Computed values

## HCOOH(ads) on Ir(111) with an initial EtCp coverage of 1.2 per nm², in-plane cell area 1.61 nm²
RPBE//rev-vdW-DF2 results
remark: the same calculation in rev-vdW-DF2 missed its lab check on clean surfaces; the clean surface's cell may differ in width
ΔE_ads relative to the clean surface (positive = weaker adsorption): 0.24 eV